Formula, Space group, Method, Remark, Surface energy γ [J m⁻²]
Zn16Si16Sb31As(310) surface, #5, r2SCAN, may be polar, 0.71